First-principles data

F-43m BAs with [C_As] = 1.1×10²¹ cm⁻³ (3.12% of As sites), periodic array of neutral dopants, at the undoped r2SCAN lattice, no spin-orbit coupling by r²SCAN (remark: not checked against measurements) -> number of delocalised holes introduced per dopant 1
added oxygen atom in amorphous TaC, in one cell, at the highest saddle of the easiest endless path, with nearby atoms Ta 1.95, Ta 1.96, Ta 1.99 Å away, without zero-point energy by RPBE on rescaled r²SCAN geometries (remark: not checked against measurements; a site's energy may be too low, if the glass itself settled; a most stable site has a host atom moved to another place, and a lower one may have been missed; for H in metallic glasses such barriers are mostly above the measured ones; a learned potential made the glass) -> activation energy of the diffusion coefficient 3.64 eV